Computed values

Calculations on the (10-10) facet of Zn₂Ti Laves phase (4.3 Å film) with hybrid DFT (HSE06) yield a density of states within about 0.2 eV of the Fermi level of 0.349 states/eV per atom, a spin polarisation near the Fermi level of -29.12 % and a largest spin moment on one atom of 1.344 μB.
With r2SCAN+D4+SOC, we obtain for the (010) facet of CuAgO₂ (space group P2₁/c) (4.9 Å film) (remark: doubtful: it includes the strain energy of another functional's geometry) a surface energy of 1.36 J/m2.
Calculations on Sn₂S₂SeTe (space group Pm) with PET-MAD-S 1.6 (machine-learned potential) (remark: doubtful: it includes the strain energy of another functional's geometry) yield a formation energy of -0.34 eV/atom.
With hybrid DFT (HSE06), we obtain for Cu₂W₅Ti (space group P-4m2) a theoretical band gap of 0.00 eV.
With HISS, we obtain for Pd₄Pt₂La₂B (space group I4/mmm) a density of states within about 0.4 eV of the Fermi level of 0.268 states/eV per atom.
Calculations on nitrogen substituting for oxygen in AlGaO₂ (space group R-3m) (1 in 14) with DFT (LDA) (remark: doubtful: it includes the strain energy of another functional's geometry) yield a substitution energy of 4.41 eV.
With DFT (PBEsol), we obtain for Bi₃Na₄Rb₈As (space group Imm2) a shear modulus (Hill average) of 7.52 GPa, a Young's modulus (Hill average) of 18.81 GPa, a highest zone-centre vibration of the computed cell of 146.9 cm⁻¹, an energy of mixing from Rb2NaBi and Rb2NaAs in the P63/mmc structure of 6.667 meV/atom, a Poisson's ratio (Hill average) of 0.251 and a longitudinal speed of sound in a polycrystal of 2.447 km/s.
Calculations on a neutral antimony-on-phosphorus antisite in Al₄P₂AsSb (space group Amm2) (48-atom cell, from the pure elements) with hybrid DFT (HSE06) (remark: doubtful: it includes the strain energy of another functional's geometry) yield a formation energy of 0.94 eV.
Calculations on an ultrathin sheet of YAsS₄ (space group P-1) (2 layers) with DFT (LDA) yield an electron affinity of 5.23 eV.
With HISS, we obtain for neutral carbon in an interstitial position in GaCuPd₆ (space group P4/mmm) (32-atom cell) a density of states within about 0.4 eV of the Fermi level of 0.461 states/eV per atom.
Calculations on the (110) facet of Ga₃Ru₂Ca (space group Cmcm) (6.0 Å film) with DFT (PBEsol) yield a density of states within about 0.2 eV of the Fermi level of 0.742 states/eV per atom.
Calculations on the (11-20) surface of Nb3CrAl2C2 (space group P3m1) (6.1 Å film) with DFT (PBEsol) yield a surface energy of 2.82 J/m2.